formula  system  theory  remark  mean length of the stretching bonds [Å]
hydroxylated α-cristobalite SiO₂(101) (single silanols, 4.9 OH/nm²)  band of the Si-O stretch of OH bonded to Si (mixed with the bend of OH bonded to Si; motion of the slab's own bonds; the lower in wavenumber of 2 such; one mode per cell) at the reacting site after the step O-HfCl3* + H2O2 → O-HfCl2(OOH)* + HCl (earlier: HfCl4 binds at O-H and loses Cl as HCl), 1.6 nm² supercell  PBEsol  the product may have lower forms  1.638